DFT results

Compound  Symmetry  System  Functional  Remark  Result
Si DB (Si_3 back-bonded) near SiO2/Si0.75Ge0.25(001), with Si0.75Ge0.25 strained to Si  -  0.8 Å into the Si0.75Ge0.25 from interface 2, total charge -1, reaction: Si-H + H in a bond of the channel → bare Si + H2  r2SCAN + transition-state theory with a kT/h prefactor  one path at one site in one model; the bonds that change differ from those named; the reactants have a lower arrangement; the same calculation in HSE06 missed its lab check  log10(kf/s⁻¹) with zero-point energy correction at 125 °C 4.5; log10(kf/s⁻¹) with zero-point energy correction at 400 °C 8.1
the gas-phase ion-pair formation e⁻ + SnH2(OMe)2 → SnH(OMe)2⁺ + H⁻ + e⁻  -  -  PBE0-D3(BJ)//ωB97X-D3(BJ)  not checked against measurements  thermodynamic threshold (T = 0 K) 9.72 eV
dissociative electron ionisation of an isolated AsFCl2 molecule giving neutral AsCl2, F⁺ and 2 outgoing electrons  -  -  ωB97M-V//ωB97X-D3(BJ)  not checked against measurements  thermodynamic threshold (T = 0 K) 21.94 eV
gas-phase abstraction Ru(PhEt)(chd) + H → Ru(cyclo[CH2CHCHCHCHCH])(PhEt) + H2  -  PhEt: ethylbenzene, chd: 1,3-cyclohexadiene  ωB97X-D3(BJ)  -  ΔSr(T = 298 K, P = 1 bar) 28.7 J/(mol K); ΔZPVE from reactants to products -10.5 kJ/mol
defect of charge +2 consisting of holes self-trapped as a peroxide in a loosely packed amorphous InGaZnO4 network of density 4.75 g/cm³  -  in the few-Å vicinity of a VBM O atom, initially threefold coordinated (Zn 1.91 Å, Zn 1.98 Å, In 2.06 Å), electron chemical potential at the CBM, w.r.t. the pristine film  HSE  a learned potential made the glass; not checked against measurements, and a related check on crystals missed; one site in one model  formation energy of the defect in the +2 charge state 3.98 eV
Ir_6 on clean monoclinic HfO2(-111)  -  lowest total energy among the structures sampled, no cluster-surface reaction  r2SCAN+rVV10  this method missed its lab check; rests on an intact structure that is metastable against reacting with the surface  energy per atom to break the cluster up completely into isolated adatoms on the surface 2.13 eV; single-atom removal energy, referenced to an isolated adatom on the surface 2.36 eV; E_form per atom (vs. bulk metal) 2.45 eV; cluster binding energy per atom with respect to atoms in vacuum (> 0 if bound) 5.13 eV; binding energy relative to separate adsorbed clusters of 4 and 2 atoms (positive if bound) 2.67 eV; binding energy relative to separate adsorbed clusters of 3 and 3 atoms (positive if bound) 2.60 eV
clean (110) surface of tungsten  -  C atom (bonded to 3 H and Si; one of 3 alike) of intact adsorbed SiMe3(OMe), adsorbed at a surface density of 0.88 × 10¹⁴ per cm²  r2SCAN ΔSCF on r2SCAN+rVV10 geometries  not checked against measurements; the hole is probably overscreened in this small cell; a charge-transfer final state, so the main line may lie higher  core-level C 1s binding-energy shift (relative to C bonded to 3 H and Si in gaseous SiMe3(OMe), after adding the adsorbate-free surface's work function) 0.36 eV; final-state (screening) part of the C 1s shift (relative to C bonded to 3 H and Si in gaseous SiMe3(OMe), after adding the adsorbate-free surface's work function) -1.27 eV
a-InZnO (In:Zn = 1:3)  -  In atom (neighbours O at 2.07, 2.11, 2.12, 2.17 and 2.17 Å; nearest metal Zn at 2.95 Å; 3.2 Å from the defect) at interstitial H (charge 0; as H on metal; nearest metals Zn at 1.9 Å, Zn at 2.2 Å, Zn at 2.7 Å, Zn at 2.7 Å and Zn at 2.9 Å)  LAK on r2SCAN geometries  a learned potential made the glass; the isotropic part lacks core polarization; this form is never the stable one in HSE06  isotropic hyperfine parameter a for In-115 -31.7 MHz; smallest-magnitude principal value of the ¹¹⁵In hyperfine tensor -31.0 MHz; principal hyperfine parameter Aii of ¹¹⁵In (second largest in magnitude) -31.3 MHz; ¹¹⁵In hyperfine coupling tensor principal component (largest in magnitude) -33.0 MHz
adsorbed CCC(CH3)CO on Ru(10-15)  -  -  RPBE//rev-vdW-DF2  the same calculation in rev-vdW-DF2 missed its lab check  ΔE_form with CH4, H2O and H2 gases as the energy reference 6.33 eV
fluorinated β-Ga2O3(010) with 11.6×10¹⁴ F/cm²  -  ligand transfer F* + AlCl(CH3)2 → Cl* + AlF(CH3)2, which hands Cl to a top Ga atom (originally bonded to 3 F and 2 O; already with 1 Cl in place of as many F), 1.37 nm² surface cell  RPBE//r2SCAN+rVV10  not checked against measurements; the surface is metastable, as it has a lower form  adsorption energy before reaction (negative if bound) -0.52 eV
amorphous oxide with a metal composition of In:Ga:Zn = 5:1:6  -  O atom (bonded to 3 In; 2.93 Å from the defect) at interstitial H (charge -1; as H on metal; nearest metals In at 1.9 Å, Zn at 1.9 Å, Zn at 3.0 Å, In at 3.1 Å and In at 3.3 Å)  HSE06 on r2SCAN geometries  such values missed their lab check; a learned potential made the glass; usually not the lowest form at this charge  ¹⁷O quadrupole coupling C_Q (eQV_zz/h) 2.20 MHz
CuAl2  I4/mcm, #140  Mn-for-Cu substitution  r²SCAN  not checked against measurements  defect formation energy of dissolved Mn, chemical potentials fixed by bulk Mn and bulk Cu 0.37 eV
an O vacancy with added N near the interface of amorphous HfO2 on amorphous InGaZn4O7  -  6.7 Å into the amorphous InGaZn4O7 from interface 1  HSE  one site in one model  net spin moment, q = -1 0.00 Bohr magnetons; N–Ga bond length, the shortest bond of the N atom, in charge state -1 1.871 angstrom; IAO partial charge on N (charge state -1) -1.12 e
molecular O2 interstitial defect in amorphous InZnO (In/Zn = 1/5)  -  relative to O2 in the gas phase, Fermi level at the CBM, averaged over positions next to voids  HSE06 (relaxed in HSE06)  a learned potential made the glass; not checked against measurements, and a related check on crystals missed; without dispersion  formation energy of the defect in the -1 charge state 0.56 eV; formation energy of the defect in the -2 charge state 0.20 eV
N_O at the 180° domain wall parallel to (100) in the tetragonal phase of PbTiO3  -  coherently strained on SrTiO3, defect in the -1 charge state at (0.5, 0, 0.5) of the non-polar reference cell, areal defect density on the wall 1/65 Å⁻²  r2SCAN on r2SCAN+rVV10 geometries  not checked against measurements; uncorrected for its images' field, which can attract the wall  defect-to-DW binding energy (positive means attraction) 0.043 eV; unsigned energy difference of the defect between the two domains 0.001 eV
the reaction Ti(NH2)Cl* → Ti(NH2)* + Cl* on N/Ti-terminated TiN(100)  -  -  rev-vdW-DF2  -  Ti-Cl bond length in the transition state (breaking bond) 3.85 angstrom; absolute value of the transition-state imaginary frequency, frozen slab 61 cm-1; net charge on the adsorbate at the saddle point (Bader partitioning) -0.32 e; zero-point vibrational energy correction to the forward reaction barrier -0.02 eV
sublimation Zr2(NMe2)8(s) → Zr2(NMe2)8(g)  -  hypothetical molecular crystal isostructural with its hafnium counterpart, space group C2/c, 2 formula units per primitive cell  rev-vdW-DF2  this method missed its lab check on differences between like compounds; this functional's sublimation energies depend on the pseudopotentials  static-lattice sublimation energy 144.2 kJ/mol; latent heat of sublimation at 298 K 141.3 kJ/mol; cohesive energy of the crystal relative to unrelaxed molecules 147.7 kJ/mol; negative of the monomer deformation energy in the crystal (−E_def) -3.5 kJ/mol
6L-MoS2 in the AbA-BcB-AbA-BcB-AbA-BcB configuration  -  stacking listed bottom to top, anions in uppercase  rev-vdW-DF2 with spin-orbit coupling  not checked against measurements  E_VBM(Γ) − E_vac (top side) -5.537 eV; layer-projected weight of the valence band maximum (VBM) on layer 1 from the bottom 4 %; layer-projected weight of the valence band maximum (VBM) on layer 2 from the bottom 18 %; layer-projected weight of the valence band maximum (VBM) on layer 3 from the bottom 28 %; layer-projected weight of the valence band maximum (VBM) on layer 4 from the bottom 31 %; layer-projected weight of the valence band maximum (VBM) on layer 5 from the bottom 16 %
extra Ca atom in amorphous fluorosilicate glass (SiOF) with 7% F  -  charge state +2, averaged over cells  r2SCAN+rVV10 on r2SCAN geometries  not checked against measurements; the glass is a bond-switching model  overall barrier to travel 10 Å from the most stable position 0.97 eV
gas-phase dissociation Ta(SiMe3)Cl4 → TaCl4 + SiMe3  -  -  ωB97M-V//ωB97X-D3(BJ)  not checked against measurements  BDE(0 K) 2.10 eV
amorphous In-Ga-Zn oxide (In:Ga:Zn = 2:3:1)  -  In atom (neighbours O at 2.09, 2.13, 2.15, 2.24, 2.26 and 2.31 Å; nearest metal In at 3.25 Å; 3.88 Å from the defect) at an O vacancy (charge +1; the missing O was bonded to 1 In, 1 Ga and 1 Zn; nearest metals Ga at 1.7 Å, Zn at 2.0 Å, In at 2.1 Å, In at 3.2 Å and Zn at 3.5 Å)  r²SCAN  not checked against measurements; a learned potential made the glass; this method's Ga and In couplings were 30 to 70% too small in two measured radicals; the isotropic part lacks core polarization; this form is never the stable one in HSE06  isotropic hyperfine parameter a for In-115 58.1 MHz; smallest-magnitude principal value of the ¹¹⁵In hyperfine tensor 55.9 MHz; principal hyperfine parameter Aii of ¹¹⁵In (second largest in magnitude) 56.2 MHz; ¹¹⁵In hyperfine coupling tensor principal component (largest in magnitude) 62.2 MHz
bare copper(111)  -  methoxo(methyl)bis(methylcyclopentadienyl)hafnium adsorbed on a full inhibitor layer of pyridine (bound by pyridine → C5H4N* + ½ H2; 4.7 per nm²), 10 Pa gas pressure, 1.48 nm² cell  transition-state theory on r2SCAN+rVV10  not checked against measurements; with estimated vibrations  log10 of the equilibrium site occupancy (fraction of sites) by the intact molecule at 250 °C, neglecting reactions -8.9
alpha-quartz SiO2  P3221, #154  C interstitial, energetically preferred configuration in each charge state  r²SCAN  not checked against measurements  relaxation volume in charge state -1 with the Fermi level at the valence band maximum 9.2 Å³; ΔV_rel (q = -1, EF = EC) -5.7 Å³
Si-I  -  pair made of a F interstitial and a substitutional Sn impurity, -1 charge state, C_3v configuration  PBEsol at r2SCAN's lattice  -  defect bond length d_F-Si from a single-k-point calculation in the 64-site supercell 1.836 angstrom